First-principles data

compound, functional, remark, n-SBH [eV], p-SBH [eV]
TiNi₂Ga contact on diamond(001), r²SCAN with HSE06 band edges, this method failed its lab check, 4.00, 1.29